DFT results

bare Ta(110), Mo atom (bonded to 5 Cl, and to 4 Ta of the surface) of intact adsorbed MoCl5, coverage 0.81 per nm² by r2SCAN ΔSCF on r2SCAN+rVV10 geometries (remark: not checked against measurements; at best metastable, as a reacted form is lower; less sure for a transition metal in a compound) → vacuum-referenced Mo 3d5/2 binding-energy shift from Mo bonded to 6 C in gas-phase molybdenum hexacarbonyl (using the adsorbate-free surface's work function) -2.28 eV, initial-state part of the Mo 3d5/2 shift (relative to Mo bonded to 6 C in gaseous hexacarbonylmolybdenum, after adding the adsorbate-free surface's work function) 0.75 eV, final-state (screening) part of the Mo 3d5/2 shift (relative to Mo bonded to 6 C in gaseous hexacarbonylmolybdenum, after adding the adsorbate-free surface's work function) -3.03 eV
bare Rh(111) surface, Mo atom (bonded to O and 4 Cl, and to Rh of the surface) of intact adsorbed MoOCl4, adsorbate coverage of 1.01 per nm² by PBEsol ΔSCF on r2SCAN+rVV10 geometries (remark: not checked against measurements; at best metastable, as a reacted form is lower; less sure for a transition metal in a compound) → Mo 3d5/2 CLS after adding the surface's pre-adsorption work function (ref. Mo bonded to O and 4 Cl in MoOCl<sub>4</sub> gas) -5.21 eV
bare Si0.5Ge0.5(100), with buckled dimers (p(2×2)), Mo atom (bonded to 2 O and 2 Cl, and to Ge of the surface) of intact adsorbed MoO2Cl2, coverage 0.82 per nm² by PBEsol ΔSCF on r2SCAN+rVV10 geometries (remark: not checked against measurements; one random arrangement of the alloy; at best metastable, as a reacted form is lower; less sure, as electrons probably drifted into a level that the hole pulls down; less sure for a transition metal in a compound) → ΔBE(Mo 3d5/2) vs. Mo bonded to 2 O and 2 Cl in MoO<sub>2</sub>Cl<sub>2</sub>(g) -4.12 eV
AlN(10-10) fully covered with Al-NH<sub>2</sub> and N-H groups (one NH<sub>2</sub> per top Al, one H per top N), Mo atom (bonded to 2 O and 2 Cl, and to 2 N of the surface) of intact adsorbed MoO2Cl2, adsorbate coverage of 1.08 per nm² by r2SCAN ΔSCF on r2SCAN+rVV10 geometries (remark: not checked against measurements; less sure, as electrons probably drifted into a level that the hole pulls down; less sure for a transition metal in a compound) → ΔBE(Mo 3d5/2) vs. Mo bonded to 2 O and 2 Cl in MoO<sub>2</sub>Cl<sub>2</sub>(g) -3.49 eV, Mo 3d5/2 XPS shift, final-state part (ref. Mo bonded to 2 O and 2 Cl in MoO<sub>2</sub>Cl<sub>2</sub> gas) -1.69 eV